Relaxed structures from a DFT study of these cases:
- a 2-atom In cluster on bare rutile TiO2(110)
- a single In adatom on bare rutile TiO2(110)
- a 3-atom In cluster on bare rutile TiO2(110)
- a 4-atom In cluster on bare rutile TiO2(110)
- a 5-atom In cluster on bare rutile TiO2(110)
- a 6-atom In cluster on bare rutile TiO2(110)

They can include metastable forms and reference structures, such as a clean host or a free molecule. Learned potentials proposed many of the starting structures, and made any amorphous part.

A slab (H12InO78Ti36), relaxed in r2SCAN+rVV10 with the first 54 atoms held:
127
Lattice="10.9719 0 0 3.3121 10.4601 0 0 0 28.6" pbc="T T F"
H 0.693 0.504 2
H 3.074 2.247 2
H 5.455 3.991 2
H 7.836 5.734 2
H 10.216 7.477 2
H 12.597 9.221 2
H 6.2 1.511 2.433
O 2.484 1.582 2.391
O 4.865 3.325 2.391
H 8.581 3.255 2.433
H 10.962 4.998 2.433
O 7.245 5.068 2.391
H 2.371 6.741 2.433
O 9.626 6.812 2.391
H 4.751 8.485 2.433
O 12.007 8.555 2.391
H 7.132 10.228 2.433
O 3.415 10.298 2.391
O 6.676 0.872 3.001
O 9.057 2.615 3.001
O 11.438 4.358 3.001
O 2.846 6.102 3.001
O 5.227 7.845 3.001
O 7.608 9.588 3.001
Ti 0 0 4.27
Ti 5.486 0 4.27
O 9.032 0.152 4.27
O 4.321 1.591 4.27
Ti 2.381 1.743 4.27
Ti 7.867 1.743 4.27
O 11.413 1.895 4.27
O 6.701 3.335 4.27
Ti 4.761 3.487 4.27
Ti 10.247 3.487 4.27
O 2.821 3.639 4.27
O 9.082 5.078 4.27
Ti 1.656 5.23 4.27
Ti 7.142 5.23 4.27
O 5.202 5.382 4.27
O 11.463 6.822 4.27
Ti 4.037 6.973 4.27
Ti 9.523 6.973 4.27
O 7.583 7.125 4.27
O 2.871 8.565 4.27
Ti 6.417 8.717 4.27
Ti 11.903 8.717 4.27
O 9.964 8.869 4.27
O 5.252 10.308 4.27
O 6.676 0.872 5.538
O 9.057 2.615 5.538
O 11.438 4.358 5.538
O 2.846 6.102 5.538
O 5.227 7.845 5.538
O 7.608 9.588 5.538
O 2.397 1.74 6.307
O 4.779 3.478 6.308
O 7.162 5.214 6.307
O 9.546 6.96 6.307
O 11.921 8.707 6.309
O 3.325 10.454 6.307
Ti 1.208 0.864 7.463
Ti 3.583 2.616 7.467
Ti 5.975 4.341 7.467
O 4.815 5.929 7.549
Ti 8.35 6.094 7.463
O 7.193 7.667 7.537
Ti 10.738 7.829 7.467
O 9.569 9.41 7.549
Ti 13.104 9.588 7.467
O 5.667 9.752 7.55
O 8.636 0.693 7.566
O 4.733 1.03 7.561
O 11.021 2.44 7.562
O 7.114 2.773 7.577
O 2.435 4.186 7.566
O 9.499 4.519 7.574
O 11.884 6.266 7.577
Ti 5.233 7.831 7.594
O 3.292 8.009 7.561
Ti 7.628 9.584 7.593
Ti 6.686 0.859 7.685
Ti 9.072 2.607 7.672
Ti 11.45 4.348 7.672
Ti 2.865 6.095 7.685
O 2.392 1.742 8.85
O 4.774 3.483 8.858
O 7.155 5.226 8.85
O 9.535 6.97 8.85
O 11.915 8.713 8.858
O 3.323 10.458 8.85
O 9.066 2.598 9.549
O 11.461 4.351 9.549
O 5.247 7.834 9.518
O 7.622 9.574 9.517
O 6.666 0.84 9.559
O 2.89 6.109 9.559
Ti 2.393 1.744 10.635
Ti 4.777 3.478 10.644
Ti 7.16 5.216 10.635
Ti 9.542 6.962 10.635
Ti 11.919 8.708 10.644
Ti 3.32 10.458 10.635
Ti 6.43 8.712 10.764
O 5.24 10.336 10.946
Ti 5.514 0 11.027
O 9.071 0.102 10.98
O 4.299 1.616 10.984
Ti 7.891 1.742 11.011
O 11.459 1.844 10.993
O 6.685 3.361 10.972
Ti 10.262 3.479 11.01
O 2.869 3.595 10.98
O 9.066 5.111 10.984
Ti 1.663 5.215 11.011
O 5.254 5.339 10.991
O 11.454 6.853 10.972
Ti 4.04 6.955 11.027
O 7.625 7.079 10.957
O 2.866 8.601 10.984
O 10.001 8.815 10.991
O 6.677 0.855 12.096
O 9.068 2.606 12.086
O 11.455 4.353 12.086
O 2.873 6.104 12.096
O 5.298 7.878 12.088
O 7.566 9.539 12.088
In 6.456 8.675 13.902

A slab (H12InO78Ti36), relaxed in r2SCAN+rVV10 with the first 54 atoms held:
127
Lattice="10.9719 0 0 3.3121 10.4601 0 0 0 28.6" pbc="T T F"
H 0.693 0.504 2
H 3.074 2.247 2
H 5.455 3.991 2
H 7.836 5.734 2
H 10.216 7.477 2
H 12.597 9.221 2
H 6.2 1.511 2.433
O 2.484 1.582 2.391
O 4.865 3.325 2.391
H 8.581 3.255 2.433
H 10.962 4.998 2.433
O 7.245 5.068 2.391
H 2.371 6.741 2.433
O 9.626 6.812 2.391
H 4.751 8.485 2.433
O 12.007 8.555 2.391
H 7.132 10.228 2.433
O 3.415 10.298 2.391
O 6.676 0.872 3.001
O 9.057 2.615 3.001
O 11.438 4.358 3.001
O 2.846 6.102 3.001
O 5.227 7.845 3.001
O 7.608 9.588 3.001
Ti 0 0 4.27
Ti 5.486 0 4.27
O 9.032 0.152 4.27
O 4.321 1.591 4.27
Ti 2.381 1.743 4.27
Ti 7.867 1.743 4.27
O 11.413 1.895 4.27
O 6.701 3.335 4.27
Ti 4.761 3.487 4.27
Ti 10.247 3.487 4.27
O 2.821 3.639 4.27
O 9.082 5.078 4.27
Ti 1.656 5.23 4.27
Ti 7.142 5.23 4.27
O 5.202 5.382 4.27
O 11.463 6.822 4.27
Ti 4.037 6.973 4.27
Ti 9.523 6.973 4.27
O 7.583 7.125 4.27
O 2.871 8.565 4.27
Ti 6.417 8.717 4.27
Ti 11.903 8.717 4.27
O 9.964 8.869 4.27
O 5.252 10.308 4.27
O 6.676 0.872 5.538
O 9.057 2.615 5.538
O 11.438 4.358 5.538
O 2.846 6.102 5.538
O 5.227 7.845 5.538
O 7.608 9.588 5.538
O 2.402 1.726 6.307
O 4.785 3.472 6.307
O 7.161 5.219 6.309
O 9.537 6.965 6.307
O 11.921 8.711 6.307
O 3.332 10.45 6.309
Ti 1.213 0.857 7.466
Ti 3.587 2.609 7.466
O 2.433 4.179 7.538
Ti 5.973 4.343 7.466
O 4.81 5.921 7.55
Ti 8.339 6.106 7.467
Ti 10.728 7.84 7.462
Ti 13.103 9.594 7.467
O 8.648 0.697 7.566
O 4.739 1.031 7.575
O 11.027 2.439 7.551
O 7.123 2.778 7.577
Ti 11.443 4.346 7.595
O 9.503 4.521 7.562
Ti 2.865 6.099 7.595
O 11.878 6.264 7.552
O 7.189 7.663 7.566
O 3.285 8.003 7.562
O 9.574 9.411 7.561
O 5.666 9.745 7.577
Ti 6.688 0.864 7.67
Ti 9.075 2.613 7.686
Ti 5.233 7.834 7.685
Ti 7.621 9.582 7.671
O 2.394 1.74 8.851
O 4.772 3.482 8.851
O 7.156 5.222 8.858
O 9.533 6.971 8.851
O 11.915 8.715 8.851
O 3.328 10.453 8.858
O 6.705 0.861 9.549
O 11.459 4.345 9.519
O 2.864 6.085 9.518
O 7.62 9.566 9.549
O 9.1 2.62 9.56
O 5.219 7.813 9.56
Ti 2.397 1.732 10.636
Ti 4.777 3.475 10.636
Ti 7.162 5.213 10.644
Ti 9.526 6.971 10.634
Ti 11.914 8.72 10.634
Ti 3.332 10.443 10.644
Ti 12.628 5.242 10.764
O 11.453 6.847 10.941
O 9.084 0.107 10.979
O 4.308 1.621 10.981
Ti 7.874 1.727 11.007
O 11.465 1.849 10.992
O 6.692 3.363 10.975
Ti 10.255 3.464 11.03
O 2.867 3.589 10.968
O 9.079 5.114 10.984
O 5.243 5.326 10.992
Ti 4.07 6.968 11.028
O 7.622 7.072 10.979
O 2.85 8.587 10.984
Ti 6.444 8.714 11.008
O 10.013 8.813 10.995
O 5.24 10.334 10.974
Ti 8.812 10.454 11.012
O 6.695 0.864 12.085
O 9.086 2.615 12.095
O 11.514 4.386 12.088
O 2.809 6.046 12.088
O 5.231 7.826 12.095
O 7.622 9.577 12.085
In 1.797 5.056 13.894

A slab (H12InO78Ti36), relaxed in PBEsol with the first 54 atoms held:
127
Lattice="10.9719 0 0 3.3121 10.4601 0 0 0 28.6" pbc="T T F"
H 0.693 0.504 2
H 3.074 2.247 2
H 5.455 3.991 2
H 7.836 5.734 2
H 10.216 7.477 2
H 12.597 9.221 2
H 6.2 1.511 2.433
O 2.484 1.582 2.391
O 4.865 3.325 2.391
H 8.581 3.255 2.433
H 10.962 4.998 2.433
O 7.245 5.068 2.391
H 2.371 6.741 2.433
O 9.626 6.812 2.391
H 4.751 8.485 2.433
O 12.007 8.555 2.391
H 7.132 10.228 2.433
O 3.415 10.298 2.391
O 6.676 0.872 3.001
O 9.057 2.615 3.001
O 11.438 4.358 3.001
O 2.846 6.102 3.001
O 5.227 7.845 3.001
O 7.608 9.588 3.001
Ti 0 0 4.27
Ti 5.486 0 4.27
O 9.032 0.152 4.27
O 4.321 1.591 4.27
Ti 2.381 1.743 4.27
Ti 7.867 1.743 4.27
O 11.413 1.895 4.27
O 6.701 3.335 4.27
Ti 4.761 3.487 4.27
Ti 10.247 3.487 4.27
O 2.821 3.639 4.27
O 9.082 5.078 4.27
Ti 1.656 5.23 4.27
Ti 7.142 5.23 4.27
O 5.202 5.382 4.27
O 11.463 6.822 4.27
Ti 4.037 6.973 4.27
Ti 9.523 6.973 4.27
O 7.583 7.125 4.27
O 2.871 8.565 4.27
Ti 6.417 8.717 4.27
Ti 11.903 8.717 4.27
O 9.964 8.869 4.27
O 5.252 10.308 4.27
O 6.676 0.872 5.538
O 9.057 2.615 5.538
O 11.438 4.358 5.538
O 2.846 6.102 5.538
O 5.227 7.845 5.538
O 7.608 9.588 5.538
O 2.4 1.738 6.312
O 4.782 3.474 6.314
O 7.165 5.21 6.312
O 9.55 6.957 6.312
O 11.924 8.704 6.315
O 3.327 10.451 6.312
Ti 1.213 0.858 7.466
Ti 3.583 2.617 7.469
Ti 5.976 4.341 7.47
O 4.818 5.927 7.549
Ti 8.35 6.095 7.464
O 7.196 7.664 7.536
Ti 10.738 7.829 7.47
O 9.571 9.407 7.549
Ti 13.104 9.59 7.469
O 8.638 0.69 7.565
O 4.735 1.028 7.563
O 11.023 2.438 7.562
O 7.115 2.77 7.58
O 2.438 4.185 7.565
O 9.502 4.516 7.576
O 11.887 6.264 7.58
Ti 5.234 7.828 7.598
O 3.294 8.007 7.564
Ti 7.632 9.583 7.597
O 5.669 9.75 7.551
Ti 6.686 0.862 7.685
Ti 9.076 2.606 7.672
Ti 11.45 4.345 7.672
Ti 2.863 6.097 7.686
O 2.393 1.74 8.853
O 4.776 3.481 8.86
O 7.157 5.224 8.853
O 9.537 6.967 8.853
O 11.917 8.711 8.86
O 3.325 10.457 8.853
O 9.069 2.592 9.549
O 11.466 4.347 9.549
O 5.252 7.831 9.517
O 7.624 9.568 9.517
O 6.667 0.834 9.558
O 2.895 6.107 9.558
Ti 2.395 1.741 10.637
Ti 4.78 3.475 10.647
Ti 7.162 5.214 10.637
Ti 9.545 6.958 10.637
Ti 11.922 8.704 10.647
Ti 3.323 10.455 10.637
Ti 6.434 8.709 10.774
O 9.075 0.098 10.989
O 4.302 1.613 10.989
Ti 7.896 1.739 11.009
O 11.463 1.84 11.001
O 6.688 3.358 10.98
Ti 10.266 3.476 11.007
O 2.873 3.59 10.989
O 9.07 5.108 10.99
Ti 1.665 5.211 11.009
O 5.258 5.334 10.999
O 11.457 6.85 10.98
Ti 4.042 6.951 11.022
O 7.63 7.074 10.967
O 2.869 8.598 10.989
O 10.005 8.81 10.999
O 5.242 10.334 10.955
Ti 8.832 10.458 11.021
O 6.682 0.853 12.09
O 9.072 2.603 12.083
O 11.457 4.35 12.083
O 2.875 6.1 12.09
O 5.298 7.873 12.086
O 7.571 9.538 12.086
In 6.452 8.683 13.906

A slab (H12InO78Ti36), relaxed in rev-vdW-DF2 with the first 54 atoms held:
127
Lattice="10.9719 0 0 3.3121 10.4601 0 0 0 28.6" pbc="T T F"
H 0.693 0.504 2
H 3.074 2.247 2
H 5.455 3.991 2
H 7.836 5.734 2
H 10.216 7.477 2
H 12.597 9.221 2
H 6.2 1.511 2.433
O 2.484 1.582 2.391
O 4.865 3.325 2.391
H 8.581 3.255 2.433
H 10.962 4.998 2.433
O 7.245 5.068 2.391
H 2.371 6.741 2.433
O 9.626 6.812 2.391
H 4.751 8.485 2.433
O 12.007 8.555 2.391
H 7.132 10.228 2.433
O 3.415 10.298 2.391
O 6.676 0.872 3.001
O 9.057 2.615 3.001
O 11.438 4.358 3.001
O 2.846 6.102 3.001
O 5.227 7.845 3.001
O 7.608 9.588 3.001
Ti 0 0 4.27
Ti 5.486 0 4.27
O 9.032 0.152 4.27
O 4.321 1.591 4.27
Ti 2.381 1.743 4.27
Ti 7.867 1.743 4.27
O 11.413 1.895 4.27
O 6.701 3.335 4.27
Ti 4.761 3.487 4.27
Ti 10.247 3.487 4.27
O 2.821 3.639 4.27
O 9.082 5.078 4.27
Ti 1.656 5.23 4.27
Ti 7.142 5.23 4.27
O 5.202 5.382 4.27
O 11.463 6.822 4.27
Ti 4.037 6.973 4.27
Ti 9.523 6.973 4.27
O 7.583 7.125 4.27
O 2.871 8.565 4.27
Ti 6.417 8.717 4.27
Ti 11.903 8.717 4.27
O 9.964 8.869 4.27
O 5.252 10.308 4.27
O 6.676 0.872 5.538
O 9.057 2.615 5.538
O 11.438 4.358 5.538
O 2.846 6.102 5.538
O 5.227 7.845 5.538
O 7.608 9.588 5.538
O 2.398 1.74 6.323
O 4.781 3.476 6.325
O 7.164 5.211 6.323
O 9.549 6.958 6.323
O 11.924 8.706 6.325
O 3.325 10.453 6.323
Ti 1.198 0.879 7.485
Ti 3.573 2.631 7.49
Ti 5.965 4.357 7.489
Ti 8.339 6.11 7.485
Ti 10.727 7.845 7.49
Ti 13.094 9.604 7.49
O 8.636 0.694 7.59
O 4.733 1.032 7.586
O 11.02 2.442 7.587
O 7.113 2.773 7.604
O 2.434 4.188 7.59
O 9.499 4.52 7.602
O 4.814 5.929 7.573
O 11.884 6.267 7.604
O 7.193 7.668 7.558
Ti 5.225 7.843 7.625
O 3.29 8.01 7.587
O 9.57 9.411 7.573
Ti 7.62 9.596 7.624
O 5.666 9.753 7.571
Ti 6.678 0.87 7.726
Ti 9.064 2.619 7.712
Ti 11.442 4.36 7.712
Ti 2.856 6.106 7.726
O 2.391 1.741 8.887
O 4.773 3.484 8.894
O 7.154 5.229 8.887
O 9.533 6.971 8.887
O 11.915 8.714 8.894
O 3.324 10.459 8.887
O 6.667 0.841 9.605
O 9.066 2.596 9.596
O 11.463 4.352 9.596
O 2.889 6.109 9.605
O 5.251 7.837 9.557
O 7.619 9.571 9.557
Ti 2.393 1.743 10.679
Ti 4.777 3.478 10.688
Ti 7.16 5.216 10.679
Ti 9.543 6.961 10.679
Ti 11.919 8.708 10.688
Ti 3.321 10.457 10.679
Ti 6.433 8.711 10.828
O 9.07 0.104 11.039
O 4.302 1.614 11.035
O 11.458 1.847 11.048
O 6.687 3.359 11.029
O 2.868 3.597 11.039
O 9.069 5.108 11.038
O 5.253 5.34 11.045
O 11.457 6.852 11.029
O 7.626 7.079 11.023
O 2.868 8.599 11.035
O 10 8.816 11.046
O 5.241 10.336 11.01
Ti 5.514 -0.001 11.085
Ti 7.892 1.741 11.076
Ti 10.264 3.479 11.071
Ti 1.665 5.216 11.076
Ti 4.043 6.956 11.085
O 6.676 0.854 12.17
O 9.069 2.607 12.159
O 11.454 4.354 12.159
O 2.875 6.106 12.17
O 5.294 7.876 12.153
O 7.57 9.543 12.153
In 6.45 8.684 14.018

A slab (H12In2O78Ti36, net moment 2 μB), relaxed in r2SCAN+rVV10 with the first 54 atoms held:
128
Lattice="10.9719 0 0 3.3121 10.4601 0 0 0 28.6" pbc="T T F"
H 0.693 0.504 2
H 3.074 2.247 2
H 5.455 3.991 2
H 7.836 5.734 2
H 10.216 7.477 2
H 12.597 9.221 2
H 6.2 1.511 2.433
O 2.484 1.582 2.391
O 4.865 3.325 2.391
H 8.581 3.255 2.433
H 10.962 4.998 2.433
O 7.245 5.068 2.391
H 2.371 6.741 2.433
O 9.626 6.812 2.391
H 4.751 8.485 2.433
O 12.007 8.555 2.391
H 7.132 10.228 2.433
O 3.415 10.298 2.391
O 6.676 0.872 3.001
O 9.057 2.615 3.001
O 11.438 4.358 3.001
O 2.846 6.102 3.001
O 5.227 7.845 3.001
O 7.608 9.588 3.001
Ti 0 0 4.27
Ti 5.486 0 4.27
O 9.032 0.152 4.27
O 4.321 1.591 4.27
Ti 2.381 1.743 4.27
Ti 7.867 1.743 4.27
O 11.413 1.895 4.27
O 6.701 3.335 4.27
Ti 4.761 3.487 4.27
Ti 10.247 3.487 4.27
O 2.821 3.639 4.27
O 9.082 5.078 4.27
Ti 1.656 5.23 4.27
Ti 7.142 5.23 4.27
O 5.202 5.382 4.27
O 11.463 6.822 4.27
Ti 4.037 6.973 4.27
Ti 9.523 6.973 4.27
O 7.583 7.125 4.27
O 2.871 8.565 4.27
Ti 6.417 8.717 4.27
Ti 11.903 8.717 4.27
O 9.964 8.869 4.27
O 5.252 10.308 4.27
O 6.676 0.872 5.538
O 9.057 2.615 5.538
O 11.438 4.358 5.538
O 2.846 6.102 5.538
O 5.227 7.845 5.538
O 7.608 9.588 5.538
O 2.407 1.726 6.306
O 4.776 3.478 6.306
O 7.161 5.229 6.305
O 9.54 6.961 6.302
O 11.93 8.703 6.302
O 3.335 10.436 6.306
O 8.643 0.702 7.545
Ti 1.21 0.846 7.46
O 11.013 2.442 7.536
Ti 3.589 2.606 7.467
O 7.131 2.77 7.546
Ti 5.973 4.361 7.46
Ti 8.359 6.106 7.475
Ti 10.736 7.83 7.474
Ti 13.106 9.566 7.476
Ti 6.684 0.857 7.611
O 4.75 1.029 7.582
Ti 9.069 2.605 7.559
O 2.423 4.18 7.568
Ti 11.459 4.342 7.617
O 9.5 4.509 7.557
O 4.8 5.927 7.58
O 11.878 6.242 7.566
O 7.191 7.678 7.581
O 3.293 7.992 7.59
O 9.578 9.428 7.559
O 5.683 9.744 7.596
Ti 2.859 6.095 7.704
Ti 5.242 7.832 7.697
Ti 7.628 9.574 7.707
O 7.149 5.216 8.85
O 9.538 6.982 8.845
O 11.915 8.697 8.846
O 0.02 0.003 8.85
O 2.377 1.748 8.858
O 4.795 3.471 8.858
O 6.73 0.872 9.55
O 9.076 2.6 9.529
O 11.424 4.325 9.549
O 2.828 6.071 9.582
O 5.248 7.827 9.568
O 7.667 9.585 9.582
Ti 2.393 1.741 10.639
Ti 4.784 3.466 10.639
Ti 7.116 5.269 10.635
Ti 3.374 10.4 10.636
Ti 9.557 7.03 10.651
Ti 11.904 8.642 10.652
Ti 7.967 1.603 10.811
Ti 10.177 3.607 10.819
O 9.109 0.102 10.979
O 4.314 1.618 10.99
O 2.865 3.585 10.996
O 9.039 5.104 10.974
O 5.223 5.338 10.969
O 11.447 6.8 11.034
Ti 4.05 6.971 11.039
O 7.606 7.076 11.007
O 2.883 8.589 11.001
Ti 6.442 8.691 11.04
O 10.02 8.87 11.041
O 5.268 10.324 10.957
O 11.46 1.814 11.096
O 6.693 3.388 11.087
Ti 1.688 5.218 11.054
Ti 8.802 10.45 11.058
O 6.742 0.955 12.112
O 9.074 2.605 12.122
O 11.405 4.255 12.111
O 2.855 6.07 12.124
O 5.244 7.833 12.112
O 7.633 9.598 12.125
In 11.002 2.47 13.527
In 7.146 2.738 13.523

A slab (H12In2O78Ti36, net moment 1.5 μB), relaxed in r2SCAN+rVV10 with the first 54 atoms held:
128
Lattice="10.9719 0 0 3.3121 10.4601 0 0 0 28.6" pbc="T T F"
H 0.693 0.504 2
H 3.074 2.247 2
H 5.455 3.991 2
H 7.836 5.734 2
H 10.216 7.477 2
H 12.597 9.221 2
H 6.2 1.511 2.433
O 2.484 1.582 2.391
O 4.865 3.325 2.391
H 8.581 3.255 2.433
H 10.962 4.998 2.433
O 7.245 5.068 2.391
H 2.371 6.741 2.433
O 9.626 6.812 2.391
H 4.751 8.485 2.433
O 12.007 8.555 2.391
H 7.132 10.228 2.433
O 3.415 10.298 2.391
O 6.676 0.872 3.001
O 9.057 2.615 3.001
O 11.438 4.358 3.001
O 2.846 6.102 3.001
O 5.227 7.845 3.001
O 7.608 9.588 3.001
Ti 0 0 4.27
Ti 5.486 0 4.27
O 9.032 0.152 4.27
O 4.321 1.591 4.27
Ti 2.381 1.743 4.27
Ti 7.867 1.743 4.27
O 11.413 1.895 4.27
O 6.701 3.335 4.27
Ti 4.761 3.487 4.27
Ti 10.247 3.487 4.27
O 2.821 3.639 4.27
O 9.082 5.078 4.27
Ti 1.656 5.23 4.27
Ti 7.142 5.23 4.27
O 5.202 5.382 4.27
O 11.463 6.822 4.27
Ti 4.037 6.973 4.27
Ti 9.523 6.973 4.27
O 7.583 7.125 4.27
O 2.871 8.565 4.27
Ti 6.417 8.717 4.27
Ti 11.903 8.717 4.27
O 9.964 8.869 4.27
O 5.252 10.308 4.27
O 6.676 0.872 5.538
O 9.057 2.615 5.538
O 11.438 4.358 5.538
O 2.846 6.102 5.538
O 5.227 7.845 5.538
O 7.608 9.588 5.538
O 2.409 1.73 6.308
O 4.772 3.477 6.308
O 7.16 5.231 6.306
O 9.536 6.962 6.301
O 11.93 8.706 6.302
O 3.333 10.436 6.306
O 8.647 0.697 7.539
Ti 1.207 0.847 7.455
O 11.018 2.435 7.528
Ti 3.588 2.607 7.47
O 7.124 2.778 7.541
Ti 5.973 4.362 7.455
Ti 8.36 6.109 7.479
Ti 10.735 7.832 7.471
O 9.58 9.423 7.547
Ti 13.102 9.566 7.479
Ti 6.684 0.858 7.601
O 4.745 1.036 7.577
Ti 9.069 2.606 7.55
O 2.426 4.175 7.563
Ti 11.457 4.345 7.605
O 9.495 4.515 7.553
O 4.805 5.92 7.571
O 11.875 6.25 7.559
O 7.194 7.673 7.574
O 3.288 7.998 7.586
O 5.678 9.752 7.586
Ti 2.858 6.094 7.692
Ti 5.242 7.834 7.681
Ti 7.627 9.576 7.694
O 0.023 0.003 8.847
O 7.147 5.216 8.847
O 9.542 6.984 8.842
O 11.912 8.695 8.842
O 2.379 1.748 8.857
O 4.791 3.47 8.857
O 6.73 0.872 9.537
O 9.075 2.602 9.517
O 11.42 4.331 9.537
O 2.822 6.074 9.571
O 5.244 7.832 9.557
O 7.666 9.59 9.572
Ti 2.391 1.739 10.639
Ti 4.783 3.47 10.639
Ti 7.116 5.269 10.632
Ti 3.37 10.402 10.632
Ti 9.562 7.03 10.653
Ti 11.896 8.641 10.653
Ti 7.965 1.602 10.802
Ti 10.179 3.607 10.808
O 9.112 0.106 10.973
O 4.312 1.624 10.989
O 2.864 3.583 10.997
O 9.035 5.104 10.967
Ti 1.689 5.223 11.043
O 5.22 5.337 10.967
O 11.445 6.798 11.045
Ti 4.047 6.978 11.026
O 7.604 7.075 11.005
O 2.884 8.593 10.998
Ti 6.44 8.69 11.027
O 5.268 10.33 10.956
Ti 8.799 10.446 11.046
O 11.461 1.818 11.086
O 6.689 3.388 11.078
O 10.015 8.87 11.054
O 6.741 0.955 12.101
O 9.074 2.606 12.111
O 11.404 4.255 12.1
O 2.856 6.071 12.113
O 5.243 7.835 12.1
O 7.629 9.6 12.114
In 11 2.481 13.52
In 7.148 2.728 13.518

A slab (H12In2O78Ti36, net moment 0.7 μB), relaxed in r2SCAN+rVV10 with the first 54 atoms held:
128
Lattice="10.9719 0 0 3.3121 10.4601 0 0 0 28.6" pbc="T T F"
H 0.693 0.504 2
H 3.074 2.247 2
H 5.455 3.991 2
H 7.836 5.734 2
H 10.216 7.477 2
H 12.597 9.221 2
H 6.2 1.511 2.433
O 2.484 1.582 2.391
O 4.865 3.325 2.391
H 8.581 3.255 2.433
H 10.962 4.998 2.433
O 7.245 5.068 2.391
H 2.371 6.741 2.433
O 9.626 6.812 2.391
H 4.751 8.485 2.433
O 12.007 8.555 2.391
H 7.132 10.228 2.433
O 3.415 10.298 2.391
O 6.676 0.872 3.001
O 9.057 2.615 3.001
O 11.438 4.358 3.001
O 2.846 6.102 3.001
O 5.227 7.845 3.001
O 7.608 9.588 3.001
Ti 0 0 4.27
Ti 5.486 0 4.27
O 9.032 0.152 4.27
O 4.321 1.591 4.27
Ti 2.381 1.743 4.27
Ti 7.867 1.743 4.27
O 11.413 1.895 4.27
O 6.701 3.335 4.27
Ti 4.761 3.487 4.27
Ti 10.247 3.487 4.27
O 2.821 3.639 4.27
O 9.082 5.078 4.27
Ti 1.656 5.23 4.27
Ti 7.142 5.23 4.27
O 5.202 5.382 4.27
O 11.463 6.822 4.27
Ti 4.037 6.973 4.27
Ti 9.523 6.973 4.27
O 7.583 7.125 4.27
O 2.871 8.565 4.27
Ti 6.417 8.717 4.27
Ti 11.903 8.717 4.27
O 9.964 8.869 4.27
O 5.252 10.308 4.27
O 6.676 0.872 5.538
O 9.057 2.615 5.538
O 11.438 4.358 5.538
O 2.846 6.102 5.538
O 5.227 7.845 5.538
O 7.608 9.588 5.538
O 2.4 1.736 6.311
O 4.772 3.483 6.311
O 7.162 5.226 6.312
O 9.542 6.954 6.312
O 11.932 8.697 6.312
O 3.333 10.443 6.311
O 8.64 0.689 7.543
Ti 1.209 0.863 7.469
Ti 6.692 0.862 7.543
Ti 3.584 2.608 7.472
O 7.115 2.769 7.546
Ti 5.967 4.353 7.462
Ti 8.351 6.093 7.473
Ti 10.735 7.832 7.462
O 9.579 9.415 7.533
Ti 13.119 9.577 7.471
O 4.742 1.035 7.556
O 11.011 2.432 7.557
Ti 9.076 2.61 7.591
O 2.427 4.182 7.576
O 9.495 4.511 7.576
O 4.816 5.931 7.576
O 11.877 6.253 7.588
O 7.199 7.673 7.564
O 3.295 8.002 7.588
Ti 7.618 9.574 7.59
O 5.683 9.752 7.57
Ti 11.453 4.348 7.683
Ti 2.862 6.091 7.668
Ti 5.242 7.836 7.683
O 2.381 1.747 8.858
O 4.784 3.485 8.857
O 7.161 5.209 8.862
O 9.531 6.983 8.862
O 11.908 8.707 8.858
O 3.339 10.445 8.858
O 6.696 0.856 9.522
O 9.044 2.575 9.54
O 7.658 9.598 9.54
O 11.429 4.315 9.575
O 2.865 6.087 9.567
O 5.273 7.86 9.575
Ti 2.349 1.76 10.646
Ti 4.761 3.519 10.639
Ti 7.165 5.217 10.644
Ti 9.532 6.964 10.644
Ti 11.936 8.664 10.638
Ti 3.377 10.422 10.645
Ti 5.414 0.082 10.797
Ti 7.972 1.636 10.798
O 9.08 0.084 10.97
O 4.306 1.635 10.962
O 11.425 1.837 11.005
Ti 10.273 3.498 11.036
O 2.866 3.597 11.012
O 9.069 5.101 10.999
Ti 1.68 5.224 11.02
O 5.248 5.351 10.983
O 11.45 6.829 10.975
Ti 4.046 6.955 11.02
O 7.63 7.078 11.007
O 2.861 8.583 11.004
Ti 6.425 8.681 11.036
O 5.274 10.343 10.998
O 6.67 3.358 11.075
O 10.029 8.822 11.083
O 6.692 0.861 12.118
O 8.983 2.582 12.102
O 11.437 4.337 12.111
O 2.862 6.092 12.101
O 5.258 7.846 12.111
O 7.713 9.601 12.102
In 7.195 2.698 13.545
In 9.505 9.477 13.542
